Simulation summary

Task: estimate the r2SCAN result for Li2ZnGe [F-43m].
Answer: magnetic moment 0.00 Bohr magnetons per atom

Q: What does PBE give for HfGa3 [I4/mmm]?
A: The magnetic moment is 0.00 Bohr magnetons per atom.

Task: estimate the HSEsol result for Cs2P3 [Fmmm].
Answer: magnetic moment 0.00 Bohr magnetons per atom

Q: What does r2SCAN+D4 give for (C2H5N2S2)(SCN) [P1]?
A: The magnetic moment is 0.00 Bohr magnetons per atom.

Q: What does PBE give for KSiBO4 [P63]?
A: The magnetic moment is 0.00 Bohr magnetons per atom.

Task: estimate the r2SCAN result for Th7Ir3 [P63mc].
Answer: magnetic moment 0.00 Bohr magnetons per atom

Task: estimate the r2SCAN result for Fe9Co3Ni4 [Pm-3m].
Answer: magnetic moment 2.22 Bohr magnetons per atom

Q: What does r2SCAN give for Nb3Co10Al8Ge3 [P-4m2]?
A: The magnetic moment is 0.00 Bohr magnetons per atom.

Task: estimate the r2SCAN+rVV10 result for KAg3Se2 [C2/m].
Answer: magnetic moment 0.00 Bohr magnetons per atom

Q: What does r2SCAN give for Li11Mg2N5 [R3m]?
A: The magnetic moment is 0.00 Bohr magnetons per atom.

Q: What does r2SCAN+U give for NiAlF6 [P4/mmm] (remark: the magnetic order is undecided)?
A: The magnetic moment is 0.12 Bohr magnetons per atom.

Task: estimate the r2SCAN result for MgZn2P2 [P-3m1].
Answer: magnetic moment 0.00 Bohr magnetons per atom

Task: estimate the r2SCAN result for SrYSi4 [I-4m2].
Answer: magnetic moment 0.00 Bohr magnetons per atom

Task: estimate the r2SCAN result for ZrNi4Te [F-43m].
Answer: magnetic moment 0.31 Bohr magnetons per atom

Q: What does r2SCAN+U give for Ba2Ce2Th3O11 [R-3m] (remark: the magnetic order is undecided)?
A: The magnetic moment is 0.11 Bohr magnetons per atom.

Task: estimate the r2SCAN result for Ca2Rh2In [P4/mbm].
Answer: magnetic moment 0.00 Bohr magnetons per atom

Q: What does PBE give for PrP [Fm-3m] (remark: 4f moments left out)?
A: The magnetic moment is 0.00 Bohr magnetons per atom.

Q: What does r2SCAN give for Co3ZnAl2 [P-3m1] (remark: the magnetic order is undecided)?
A: The magnetic moment is 0.00 Bohr magnetons per atom.

Q: What does PBE give for ceria (cerium(IV) oxide) [Fm-3m]?
A: The magnetic moment is 0.00 Bohr magnetons per atom.

Task: estimate the r2SCAN+rVV10 result for bismuth trisulfide (Bi2S3) [R-3c].
Answer: magnetic moment 0.00 Bohr magnetons per atom

Q: What does r2SCAN give for TiAu2Zn [Fm-3m]?
A: The magnetic moment is 0.00 Bohr magnetons per atom.

Q: What does r2SCAN give for LaAu3O6 [P-3m1]?
A: The magnetic moment is 0.00 Bohr magnetons per atom.

Task: estimate the r2SCAN+rVV10 result for (SCl3)(ICl4) [Cm].
Answer: magnetic moment 0.00 Bohr magnetons per atom

Task: estimate the PBE result for SnGeSe2 [R-3m].
Answer: magnetic moment 0.00 Bohr magnetons per atom